Computed values

r2SCAN+rVV10 run on Am4O3Br4 (space group Pmm2) finished: transport spin polarization = 100 %